1. AuInSc2 (P4/mmm): r2SCAN atomic volume 21 Å^3/atom
2. CeCu3Al4O12 (Im-3): r2SCAN atomic volume 9 Å^3/atom